Formula & System & Method & Remark & Result \\
\hline
BH* dissociation into B* and H* on F-covered Ir(211) (14.6 F atoms nm⁻²) & surface cell area 1.09 nm² & rev-vdW-DF2 & the layer has a lower arrangement that the search missed; the layer rearranges into a lower form than its reference & B-H bond length in the transition state (breaking bond) 1.98 Å; magnitude of the imaginary vibrational wavenumber at the saddle point, slab kept rigid 371 cm^-1; transition-state net Bader charge of the adsorbate 0.39 e; ZPE(TS) − ZPE(reactant state) -0.08 eV \\
splitting of surface-bound BHN(C(CH$_3$)(NCH$_3$))(CH$_3$) into surface-bound BN(C(CH$_3$)(NCH$_3$))(CH$_3$) and one hydrogen adatom on the (0001) face of ruthenium & - & rev-vdW-DF2 & - & B-H bond length in the transition state (breaking bond) 2.03 Å; magnitude of the imaginary vibrational wavenumber at the saddle point, slab kept rigid 376 cm^-1; transition-state net Bader charge of the adsorbate -0.47 e; ZPE(TS) − ZPE(reactant state) -0.08 eV \\
BH$_3$* → BH$_2$* + H* on Mo(110) precovered with 2.9 (CH$_3$)$_3$CN/nm² & surface cell area 1.75 nm² & rev-vdW-DF2 & the barrier may be too high, as the path starts above the reactants' lowest state & B-H bond length in the transition state (breaking bond) 1.80 Å; magnitude of the imaginary vibrational wavenumber at the saddle point, slab kept rigid 646 cm^-1; transition-state net Bader charge of the adsorbate -0.93 e; ZPE(TS) − ZPE(reactant state) -0.10 eV \\
BHOC(CH$_3$)(CHC(CH$_3$)(O))(ads) → BOC(CH$_3$)(CHC(CH$_3$)(O))(ads) + H(ads) on Rh(111) & - & rev-vdW-DF2 & - & B-H bond length in the transition state (breaking bond) 1.84 Å; magnitude of the imaginary vibrational wavenumber at the saddle point, slab kept rigid 283 cm^-1; transition-state net Bader charge of the adsorbate -0.18 e \\